DFT results

Rh2SY6 (space group #14) by r²SCAN => avg. Bader charge (Y) 1.23 e, avg. Bader charge (Rh) -2.83 e, avg. Bader charge (S) -1.69 e
BaMnSe3 (space group #15) by r2SCAN+rVV10 => 44 component of the elastic stiffness tensor in Voigt notation 0.7 GPa, 55 component of the elastic stiffness tensor in Voigt notation 10.3 GPa, 66 component of the elastic stiffness tensor in Voigt notation 22.7 GPa, 15 component of the elastic stiffness tensor in Voigt notation -0.1 GPa, 25 component of the elastic stiffness tensor in Voigt notation -0.2 GPa, 35 component of the elastic stiffness tensor in Voigt notation 10.5 GPa
C13H18ClNO (space group #2) by r2SCAN+rVV10 => m_h* (4° from a*) 21 m_e, effective hole mass 4° away from the [01−1] direction 31 m_e
Al3CoHf3Ni2 (space group #189) by r²SCAN => mean atomic volume 15.4 Å^3/atom
ordered BaMg2Sn1.5Ge0.5 (space group #115) by r²SCAN => n(Ge 4s) per atom summed over filled states 1.8, occupied Ge 4s band center relative to the Fermi level -7.97 eV, n(Ge 4p) per atom summed over filled states 3.5, occupied Ge 4p band center relative to the Fermi level -2.03 eV
AgF2O2 (space group #12) by r2SCAN+rVV10 => hole eff. mass (3° from a) 2.9 m_e, hole effective mass m_h* at 3° from the (001) normal 7.9 m_e, hole mass along the b-axis 12 m_e
ThP (space group Fm-3m) by r²SCAN => shear modulus 57.7 GPa, Young's modulus 149 GPa, negative ratio of transverse to axial strain 0.29, volumetric mass density 8.64 g cm⁻³, hydrostatic bulk modulus 117 GPa, universal anisotropy factor A_U 2.0; vs experiment: density 8.81 g/cm³ (cubic), bulk modulus 137 GPa
AlP3Pt7Sr2 (space group #119) by r²SCAN => reflectivity at 450 nm 46 %, reflectivity at 550 nm 53 %, reflectivity at 633 nm 55 %, reflectivity at 650 nm 55 %